Calculated properties

MoCl6 (space group P-31m), under 0.5 GPa
functional: HSE06+D3
cell volume per atom: 26 Å³/atom